First-principles data

At the r2SCAN level, calcium molybdate (C2/m) shows a n(Mo 4d) per atom summed over filled states of 3.4, a Mo 4d-band center vs. VBM (occupied states) of -3.35 eV, a n(O 2p) per atom summed over filled states of 4.9 and an O 2p-band center vs. VBM (occupied states) of -1.66 eV.
According to r2SCAN+U, Cs2CeV3F12 (R-3m) has an atomic volume of 17 Å³ per atom.
According to r2SCAN, Ga3O3N (Pm) has an energy separation between the two highest valence bands of 0.31 eV.
According to r2SCAN, BaPt3Ge3 (Pm-3n) has an imaginary part of the dielectric constant due to interband transitions at 3 eV of 5.9 and an imaginary part of the dielectric constant due to interband transitions at 5 eV of 6.5.
At the r2SCAN+rVV10 shifted to the HSE06 gap level, C11H11BrO2S (P-1) shows a n∞ of 1.77, an electronic dielectric constant of 3.13, a real part of the complex refractive index at 589 nm of 1.81, a long-wavelength birefringence of 0.365, an optical birefringence at 589 nm of 0.414 and an Abbe's number of 26.
According to r2SCAN, Mg3Pd4Si (I4/mmm) has a bare plasma frequency ωpl of 6.50 eV, a √⟨v_F²⟩ of 8.06 ×10⁵ m/s, a figure of merit ρ0λ of 9.85 ×10⁻¹⁶ Ω m², a lowest Drude plasma frequency of 6.39 eV, an ωp,max of 6.72 eV and a resistivity scaling figure of merit ρλ for the best axis of 9.61 ×10⁻¹⁶ Ω m².
According to r2SCAN, NaCr2AmO8 (I-4m2) has an Am atomic magnetic moment μ(Am) of 5.38 Bohr magnetons.
According to r2SCAN, TiMoP2 (Imm2) has a main component Vzz of the EFG tensor at Ti of 2.31 ×10²¹ V/m², an EFG asymmetry parameter η at the Ti site of 0.53, a Ti NQCC (absolute value) of 13.8 MHz, a Ti NQR frequency ν_NQR (highest line) of 2.87 MHz, a main component Vzz of the EFG tensor at Mo of -4.75 ×10²¹ V/m² and an EFG asymmetry parameter η at the Mo site of 0.89.
At the r2SCAN level, KTl3F6 (P21/c) shows a calculated min. direct gap (incl. SOC) of 3.44 eV.
According to r2SCAN, V2Rh3Zn (P4/mmm) has a small-sphere absorption in water over the 400–700 nm range of 10 μm²/μm³ and a small-sphere absorption in water over the 700–1350 nm range of 3.2 μm²/μm³.
According to r2SCAN+rVV10 shifted to the HSE06 gap, Ba3PoSe2 (P-3m1) has a calculated E_onset − Eg of 0.40 eV, an E_onset (direct absorption, α = 10/μm) of 2.96 eV, a direct absorption coefficient at 589 nm of 0.00 per μm and a theoretical maximum power conversion efficiency of a 0.5 μm thick solar cell from direct absorption of 10.3 %.
At the r2SCAN level, Ca12Cu6In (Im-3) shows an average Bader volume of Ca of 18.7 Å^3, an average Bader volume of Cu of 39.0 Å^3 and an average Bader volume of In of 71.0 Å^3.
At the r2SCAN+rVV10 level, Ga2SnCl8 (C2/m) shows an energy separation between the two highest valence bands of 0.72 eV.
At the r2SCAN shifted to the HSE06 gap level, RbHIF7 (P-1) shows a n∞ of 1.55, an electronic dielectric constant of 2.41, a real part of the complex refractive index at 589 nm of 1.57, a long-wavelength birefringence of 0.080, an optical birefringence at 589 nm of 0.084 and an Abbe's number of 44.
According to r2SCAN+rVV10, TiAsSe4 (C2/m) has a K0 of 34 GPa.
According to r2SCAN, BaMgZnGe2 (I-4m2) has a n(Ge 4p) per atom summed over filled states of 3.9 and a germanium 4p band centre (filled states only, Fermi level at zero) of -2.66 eV.
According to r2SCAN+rVV10, Rb3Bi2NpSe6 (C2/m) has a conduction-band density-of-states effective mass of 1.0 mₑ, a Nc at 300 K of 2.5e+19 cm^-3, a gap to the next-higher conduction band in the same spin channel of 0.39 eV, a DOS effective mass m*_DOS (holes) of 16 mₑ, an effective density of states at the valence band edge at 300 K of 1.6e+21 cm^-3 and a ΔE to next VB (same spin) of 0.11 eV.
At the r2SCAN level, Sr2Pd3AuSn4 (P-4m2) shows a g(EF) of 0.43 per eV per atom.
At the r2SCAN+rVV10 level, Ca2CdBr6 (C2/m) shows an electron effective mass of 0.44 mₑ.
According to r2SCAN+rVV10, RbAuThTe3 (Cmcm) has an electron effective mass of 1.10 mₑ.
At the r2SCAN+rVV10 level, Rb3Pb2Br3Cl4 (Imm2) shows an energy separation between the two highest valence bands of 0.18 eV.
At the r2SCAN level, potassium selenate (Fddd) shows an electron effective mass along [100] of 0.56 mₑ, an electron effective mass along b of 0.57 mₑ and a conduction-band effective mass along c of 0.63 mₑ.
According to r2SCAN, CrNi2Pt8 (C2/m) has a Cr atomic magnetic moment μ(Cr) of -3.11 Bohr magnetons and a Ni atomic magnetic moment μ(Ni) of 1.01 Bohr magnetons.
At the r2SCAN+rVV10 level, SnNbI6 (C2/m) shows a Nb–I nearest-neighbor distance of 2.80 angstrom and a Sn–I nearest-neighbor distance of 3.10 angstrom.